Computed values

Compound; System; Method; Remark; Solution energy E_sol at the lowest-energy site (gas-phase reference, negative = bound, median over 5 simulation cells) [eV]
a-SiO2 (normal density, bond-switching model); one triplet O2 molecule; r2SCAN on r2SCAN+rVV10 geometries; "not checked against measurements; the glass is a bond-switching model; the search can miss sites where the gas takes an electron or reacts; in some cells a structure isn't fully relaxed"; -0.09